First-principles data

compound & space group & case & method & remark & result \\
\hline
orthorhombic Pr$_2$Ni$_2$Sn & Immm & (101)-oriented surface, terminated by a half-occupied layer of Ni, with Pr beneath & DFT-r2SCAN & - & scalar surface stress ½ Tr f (positive if tensile) 0.7 N/m \\
Ca2PdO4 & Pbam & interstitial Ca & r2SCAN with HSE06 band edges & further charges may be stable & ε(2+/0) − E$_v$ 0.98 eV; E$_c$ − ε(2+/0) 1.46 eV \\